DFT results

Formula	System	Functional	Remark	¹¹⁵In C_Q [MHz]	Quadrupolar asymmetry parameter ηQ
a-InGaZnO4 (cooling rate 3 K/ps)	In atom (bonded to 5 O; to 6 O without the defect; 2.57 Å from the defect) at an O vacancy holding two H (charge 0; as two H on metals; the missing O was bonded to 2 In, 1 Ga and 1 Zn; nearest metals Ga at 1.7 Å, Zn at 2.0 Å, In at 2.2 Å, In at 2.6 Å and Zn at 3.3 Å)	DFT-r2SCAN	such values missed their lab check, which had only other elements; a learned potential made the glass	-244	0.16